Calculated properties

compound & symmetry & case & experiment & functional & remark & result \\
\hline
Cl$_3$IPdRb$_2$ & No. 38 & - & - & r2SCAN & - & heat of formation -1.54 eV per atom \\
Mn$_2$Si$_2$Y & No. 139 & Cr$_\text{Mn}$ defect, 1/10 substitution & - & r2SCAN & - & average DOS within approximately ±0.4 eV of the Fermi level 0.554 states/eV per atom; spin polarisation of the electronic states near the Fermi level -25.50 %; cell spin magnetic moment 22.91 Bohr magnetons; largest atomic spin magnetic moment 2.591 Bohr magnetons \\
Mo$_3$Se$_6$Te$_2$Ti & No. 44 & As$_\text{Se}$ defect (next to 3 Mo), 1/12 substitution & - & r2SCAN+D3(BJ) & - & energy of substitution 1.47 eV \\
nevskite (bismuth monoselenide) & - & substitutional vanadium on the Bi site (site 1 of 3), 1/18 substitution & - & HSE12 & doubtful: the moment doesn't fit the electron count, so bands are partly filled on this k-mesh & computed largest energy gap near the Fermi level 0.281 eV; computed occupied-unoccupied gap 0.000 eV; cell spin magnetic moment 2.998 Bohr magnetons; largest atomic spin magnetic moment 2.660 Bohr magnetons \\
monoclinic lanthanum tantalate & No. 14 & - & - & PBEsol & - & heat of formation -3.34 eV per atom \\
La6SbTe3S2 & C2/m & Se substituting for S, 1 in 6 & - & HSE06 & - & average DOS within approximately ±0.4 eV of the Fermi level 0.405 states/eV per atom \\
As$_2$AuBaPt & No. 67 & Sr$_\text{Ba}$ defect, 1/6 substitution & - & r2SCAN+SOC & - & average DOS within approximately ±0.4 eV of the Fermi level 0.290 states/eV per atom \\
CdPb$_2$S$_5$Sn$_2$ & No. 12 & S$_\text{i}^{×}$ defect, 30-atom simulation cell, with respect to the elemental phases & - & vdW-DF-cx & doubtful: it includes the strain energy of another functional's geometry & formation energy E$_f$ 1.04 eV \\
TaNbInC & P-6m2 & neutral C vacancy, 32-atom cell & - & r2SCAN & - & average outward displacement of the defect's nearest neighbors -0.047 angstrom; maximum host-atom displacement 0.062 angstrom \\
B-vanadium pentoxide & No. 15 & N$_\text{O}$ defect (site 1 of 3), doped with 3.33% nitrogen & - & r2SCAN & - & cell spin magnetic moment 1 Bohr magnetons; largest atomic spin magnetic moment 0.689 Bohr magnetons \\
WGeSi & Fmm2 & Ga substituting for Si (site 2 of 3), 1 in 12 & - & r2SCAN & - & average DOS within approximately ±0.4 eV of the Fermi level 0.197 states/eV per atom \\
BaNb7O9 & P4/mmm & Zr substituting for Nb (site 3 of 3), 1 in 14 & - & PET-MAD-S 1.6 (machine-learned potential) & - & energy of substitution -0.92 eV \\
scandium(III) sulfide (Sc$_2$S$_3$) & No. 167 & (10-10) slab, d$_{slab}$ = 3.7 Å & bulk Sc2S3 (Fddd): band gap 2.78 eV & HSE06 & - & computed energy band gap 3.50 eV \\
ClCsF$_2$ & No. 166 & V$_\text{F}^{×}$ defect, 32-atom supercell & - & SOGGA11-X & - & computed largest energy gap near the Fermi level 5.599 eV; computed occupied-unoccupied gap 5.599 eV; cell spin magnetic moment 1 Bohr magnetons; largest atomic spin magnetic moment 0.476 Bohr magnetons \\
Ni$_2$Se$_3$ & No. 167 & (10-11) slab, d$_{slab}$ = 5.0 Å & - & AM05 & doubtful: it includes the strain energy of another functional's geometry & E$_{surf}$ 0.66 J m⁻² \\
CaRuRhC2 & I-4m2 & (100) surface, 11.1 Å film & - & SOGGA & - & computed energy band gap 0.00 eV \\
IrAsTe & Pca21 & - & - & r2SCAN & - & computed energy band gap 0.96 eV \\
Ga$_2$Se$_3$TeZn & No. 5 & - & - & HSE06 & - & computed energy band gap 1.87 eV \\
Nb$_2$Pd$_9$Y & No. 139 & V$_\text{Pd}^{×}$ defect (site 4 of 4), 24-atom supercell & - & AM05 & - & average DOS within approximately ±0.4 eV of the Fermi level 0.512 states/eV per atom \\
6H-Ba$_4$O$_9$Ta$_2$ & No. 176 & Bi$_\text{Ba}$ defect (site 3 of 3), 1/8 substitution & - & DD-RSH-CAM & - & computed occupied-unoccupied gap 2.584 eV; cell spin magnetic moment 1 Bohr magnetons; largest atomic spin magnetic moment 0.459 Bohr magnetons \\
Ba2PdAg3Sb4 & P-4m2 & neutral H interstitial, 30-atom cell, from the pure elements & - & OFR2 & doubtful: it includes the strain energy of another functional's geometry & formation energy E$_f$ 0.21 eV \\
Ag$_6$CaLa$_2$ & No. 191 & Ag$_\text{i}^{×}$ defect, 27-atom supercell & - & r2SCAN & - & average DOS within approximately ±0.4 eV of the Fermi level 0.629 states/eV per atom \\
CdAs2 & Pna21 & (110) surface, 9.9 Å film & - & PBEsol & - & ionisation energy 4.62 eV \\
aluminum tetraoxycarbide (Al$_4$CO$_4$) & No. 36 & Br$_\text{O}$ defect (site 2 of 3), 1/16 substitution & - & mTASK & - & cell spin magnetic moment 0.997 Bohr magnetons; largest atomic spin magnetic moment 0.066 Bohr magnetons \\
BrCl$_6$CsCuK & No. 119 & - & - & HSE06 & doubtful: the cell and its end members may not have kept one structure & mixing energy relative to Cs$_2$CuBrCl$_6$ and K$_2$CuBrCl$_6$ in the I4/mmm structure 1.505 meV atom⁻¹ \\
RuW$_3$ & No. 223 & substitutional vanadium on the W site, 1/24 substitution & - & LDA & - & average DOS within approximately ±0.4 eV of the Fermi level 0.964 states/eV per atom \\
Cr$_2$O$_6$Te & No. 136 & (001) slab, d$_{slab}$ = 9.1 Å & - & r2SCAN & - & conduction band minimum below the vacuum level 5.78 eV \\
Pt3BSi8P6 & P1 & close pair & - & BEEF-vdW & doubtful: it includes the strain energy of another functional's geometry & pair interaction energy (negative = attractive) -0.062 eV \\
Al$_4$As$_4$GaP & No. 44 & (100) slab, d$_{slab}$ = 8.0 Å & - & HSE06 & - & computed energy band gap 1.90 eV \\
I$_4$K$_2$NaTl & No. 10 & Te$_\text{I}$ defect (next to 3 K, 2 Na and 1 Tl), 1/16 substitution & - & r2SCAN & - & cell spin magnetic moment 1 Bohr magnetons; largest atomic spin magnetic moment 0.429 Bohr magnetons \\
Ag$_2$BaGeS$_4$ & No. 23 & (001) slab, d$_{slab}$ = 15.9 Å & - & HSE12 & - & ionisation energy 5.76 eV \\
hexagonal InGaO3 & P63/mmc & Ni substituting for Ga, 1 in 8 & - & PBEsol & - & cell spin magnetic moment 1 Bohr magnetons; largest atomic spin magnetic moment 0.717 Bohr magnetons \\